- Ag3CuAl3 (space group I4mm), (110) surface, film thickness 6.3 Å: PBEsol surface energy 1.07 J/m²
- MnCoO4 (space group Imma), Fe substituting for Mn (Fe_{Mn}), substitution level 1/4: HSE06 M_tot per cell 15 Bohr magnetons, largest on-site spin moment 3.000 Bohr magnetons
- Ba2LaAu (space group P4mm), (110) surface, film thickness 8.3 Å: PBEsol density of states N(E) averaged over approximately E_F ± 0.2 eV 1.395 states/eV per atom
- Co7B3 (space group P6_3mc), Fe substituting for Co (Fe_{Co}) (site 1 of 3), substitution level 1/28: BEEF-vdW density of states N(E) averaged over approximately E_F ± 0.4 eV 0.976 states/eV per atom, spin polarization near the Fermi level -56.56 %, M_tot per cell 30.22 Bohr magnetons, largest on-site spin moment 2.022 Bohr magnetons
- La3NPSb (space group P2_1/m): AM05 (remark: doubtful: it includes the strain energy of another functional's geometry) ΔH_f -1.36 eV per atom
- HfPdSi (space group Pnma), neutral Pd on the Hf site (Pd_{Hf}), relative to the pure elements, supercell of 24 atoms: PBEsol E_f 2.05 eV
- NbCrN (space group P4/nmm), (101) surface, 11.1 Å film: r²SCAN work function Φ 4.24 eV
- chalcopyrite ZnSiSb2, (110) surface, film thickness 8.5 Å: PBEsol valence band maximum below the vacuum level 4.62 eV
- L12 TiRh3, Mo substituting for Rh (Mo_{Rh}), substitution level 1/24: r²SCAN a 3.831 angstrom, average bond length at the dopant site (12 nearest neighbors) 2.731 angstrom, change in average atomic volume 0.812 %
- ordered MoSe0.5Te1.5 (space group Cm), nanosheet, 2 layers thick: r²SCAN+rVV10 (remark: doubtful) valence band maximum below the vacuum level 5.33 eV
- BeCdZn2S4 (space group Cm): r²SCAN+D4 average high-frequency dielectric constant 5.354, zero-frequency electronic refractive index (directional average) 2.314
- Pb3O4 (space group Pbam), (100) surface, 10.2 Å film: HISS theoretical lowest direct band-gap energy E_dir 3.105 eV
- Cu2HgGeS3Te (space group Cm), (010) surface, film thickness 7.9 Å: PBEsol valence band maximum below the vacuum level 5.35 eV
- CrRu3 (space group P6_3/mmc), (0001) surface, film thickness 4.2 Å: MGGAC work function Φ 4.96 eV
- Au2SnSb (space group R-3m), (11-20) surface, film thickness 6.1 Å: HSE06 work function Φ 4.70 eV
- In2AlSb3 (space group Cm), (010) surface, film thickness 5.8 Å: HSE06 (remark: doubtful: it includes the strain energy of another functional's geometry) surface energy 0.18 J/m²
- Al3BP2As2 (space group Pmm2), neutral P-on-B antisite, 72-atom cell: HSE06 theoretical maximum gap around the Fermi energy 0.354 eV, theoretical energy gap between occupied and unoccupied states 0.000 eV
- FeCo3Ni3 (space group R3m), (11-20) surface, film thickness 4.9 Å: r²SCAN work function Φ 4.41 eV
- Li3As (space group Immm): r²SCAN highest zone-center phonon frequency of the computed cell 472.4 cm-1
- In4Ga2As3Sb3 (space group Pm), neutral As monovacancy (V_{As}) (site 3 of 3), relative to the pure elements, supercell of 24 atoms: PET-MAD-S 1.6 (machine-learned potential) E_f 2.73 eV
- Cd3ZnSTe3 (space group R3m), (11-20) surface, 6.6 Å film: PBEsol valence band maximum below the vacuum level 5.38 eV
- Zr4Ta2NbVGe4 (space group C2/m): LDA density of states N(E) averaged over approximately E_F ± 0.4 eV 0.557 states/eV per atom
- W2Ir3Co3 (space group Amm2): r²SCAN+rVV10 density of states N(E) averaged over approximately E_F ± 0.4 eV 0.536 states/eV per atom, spin polarization near the Fermi level 7.97 %, largest on-site spin moment 1.308 Bohr magnetons
- MnCoAl (space group P4/nmm): PBEsol B_0 206 GPa